DFT results

A Cl atom (bonded to Ta; Cl-Ta 2.30 Å) of intact adsorbed TaCl5 on Mo(110), with half a layer of O in threefold hollows (2×1) (coverage 0.89 per nm²) was studied in r2SCAN ΔSCF on r2SCAN+rVV10 geometries (remark: not checked against measurements; at best metastable, as a reacted form is lower; a charge-transfer final state, so the main line may lie higher), where its ΔEB(Cl 2p3/2) + Φ(adsorbate-free surface), relative to the average over 5 Cl bonded to Ta in gaseous TaCl5 equals -2.14 eV and its final-state (screening) part of the Cl 2p3/2 shift (relative to Cl bonded to Ta in gaseous TaCl5, a mean over 5 such atoms, after adding the adsorbate-free surface's work function) equals -2.04 eV.
Within HISS, an O vacancy holding one H in amorphous Sn-Zn oxide (Sn:Zn = 2:1) (remark: a learned potential made the glass; not checked against measurements) is found to have a σ(ΔE) over sites per H for vacancy filling from H2(g), q_empty = 0, q_filled = +1, EF = E_CBM of 0.60 eV and a σ(ΔE) over sites per H for vacancy filling from H2(g), q_empty = +2, q_filled = +1, EF = E_CBM of 0.60 eV.
the reaction Al(C2H5)3* → Al(C2H5)2* + C2H5* on Al/Sc-terminated Al3Sc(111) precovered with 2.5 (Cp) per nm² (supercell area of 2.03 nm²) was studied in r2SCAN+rVV10//rev-vdW-DF2 (remark: the same calculation in rev-vdW-DF2 missed its lab check on clean surfaces' barriers; the clean surface's cell may differ in width), where its TS energy shift, covered minus clean surface, gas-referenced equals 0.54 eV.
the surface reaction Al(CH2CHCH2)(CH3)2_ads → Al(CH2CHCH2)(CH3)_ads + CH3_ads on NiAl(100), Al termination was studied in optB88-vdW//rev-vdW-DF2 (remark: this method puts whole depositions too far uphill), where its reaction energy E_rxn, non-interacting separate adsorbates equals -0.36 eV.
A gain peak (mostly the O-H stretch of hydrogen-bonded OH bonded to two Hf) in the infrared difference spectrum (after less before, reacting groups only, field normal to the surface, 20 cm-1 line width) of the step N-H* + SiMe3(NMe2) → N-SiMe3* + HNMe2 on amine-functionalized monoclinic HfO2(001) (3.8 bridging NH2 per nm², 3.8 bridging OH per nm²) (1.1 nm² surface cell) was studied in r2SCAN+rVV10 (remark: not checked against measurements; the product may have lower forms), where its IR intensity increase ΔI per cell, as one line of the same peak height equals 5.4 km/mol.
Within r2SCAN, a vanadium-on-silicon substitution neighboring a gallium-on-silicon substitution in 4H-carborundum (first defect on the hexagonal (h) and second on the cubic (k) Si site, net magnetic moment 1 μB when the charge is -1 and 2 μB when it is -2) (remark: the pair isn't bound at some charges; such energies were too low in their lab check) is found to have a vertical photoionization energy for electron emission from charge state -2 of 0.58 eV and a vertical PL energy, valence band hole captured by the defect at q = -2 of 2.02 eV.
Within r2SCAN, H interstitial in amorphous In-Al-O (In:Al = 2:1) (in charge state -1, bonded as H–O(In)3 with O–In distances 2.16, 2.19, 2.39 Å, next O 2.03 Å from H) (remark: a learned potential made the glass; this method's wavenumbers just missed their lab check) is found to have a ν_O-H (harmonic) of 3522 1/cm, an O-H bond length of 0.977 Å and a q_Bader(H) of 0.59 e.
Ca on Ga's site next to a vacancy of Ga in wurtzite GaN [P63mc] (net spin 0 μB at charge 0 and 1 μB at charge -1) was studied in r2SCAN (remark: a lower electronic state was found; such energies were too low in their lab check), where its vertical luminescence energy for conduction-band electron capture, initial defect charge 0 equals 0.33 eV, its vertical photoionization energy for electron emission from charge state -1 equals 1.96 eV, its vertical PL energy, valence band hole captured by the defect at q = -1 equals 0.41 eV and its vertical photoionization energy for hole emission from charge state 0 equals 2.04 eV.
the reaction Mo(CO)5* → Mo(CO)4* + CO* on Si-terminated Mo5Si3(110) was studied in r2SCAN+rVV10//rev-vdW-DF2 (remark: the same calculation in rev-vdW-DF2 missed its lab check; a ligand is bound by another atom than usual), where its ETS − EIS, with the adsorbed reactant as initial state equals 0.81 eV.
beryllium [P6_3/mmc, No. 194] (shear plane (0001), shear direction [1-100], remaining stresses zero) was studied in RPBE (remark: the same calculation in r2SCAN missed its lab check), where its ideal shear strength (ISS) taken as the first peak in true stress equals 16.4 GPa.
The carbon–carbon complex (C_Si–C_Si) in beta-trisilicon tetranitride [P6_3/m, No. 176] (total magnetic moment 1 μB for q = +1 and 0 μB for q = 0, metastable configuration at q = 0) was studied in HISS + one-dimensional multiphonon theory with HSE06 coupling (remark: the pair isn't bound at some charges; such values missed their lab check badly, and real capture can be far faster), where its σp (direct multiphonon, 300 K, q = 0) equals 3.7e-16 cm².
the reaction Si3H8* → SiH3SiH2* + SiH3* on Ni-terminated δ-Ni2Si(100) (axes b < a < c) precovered with 5.7 Cl per nm² (1.05 nm² cell) was studied in RPBE//rev-vdW-DF2 (remark: not checked against measurements; an adsorbed state may be short-lived; it may split as it lands; the layer rearranges into a higher form than its reference, and a lower one may exist; an adsorbate has partly split), where its reaction energy E_rxn, non-interacting separate adsorbates equals -0.53 eV.